With GGA-PBE, we obtain for TiV2NbO8 (Pmmm) an a-axis length of 2.956 angstrom, a cell parameter along the b axis of 6.574 angstrom, a length of lattice vector c of 6.636 angstrom, a D_calc of 4.772 g/cm^3 and a mean NN distance of 1.973 angstrom.